Calculated properties

TiO₂(110) (rutile, fluorinated, terminal F: 5.2 nm⁻², bridging F: 5.2 nm⁻²), etch step *TiF2 + *O + HF(g) + H2O(g) → *TiF2-F + *O-H + H2O(g) (HF splitting its H-F bond over TiF2 and O, with H2O as the proton's relay), initial bonds (Å) of one Ti at the site: O 1.86, O 1.90, O 1.90, O 2.02, F 1.97, F 1.97, cell area (nm²): 1.15
functional: r2SCAN+rVV10
remark: sensitive to the slab's thickness; the surface is metastable, as it has a lower form
d_Ti-F (new bond, product): 1.75 Å
d_O-H (new bond, product): 0.98 Å